Computed values

- Be8Se5O3 (Cm): GGA-PBEsol (remark: doubtful: the cell and its end members may not have kept one structure) energy relative to the composition-weighted average of BeO and BeSe in their P63mc forms 287.4 meV per atom